Simulation summary

When the reaction Al* + 3 F* + Hhfac(g) → Al vacancy + AlF2(hfac)(g) + HF(g) at a top Al atom (originally bonded to 5 F) on a-AlF3 (1.39 nm² cell) is calculated with ωB97M-V//r2SCAN+rVV10 (remark: r2SCAN+rVV10 missed its lab check on which materials etch; one site of one small amorphous model), the overall reaction energy per atom removed is 3.27 eV.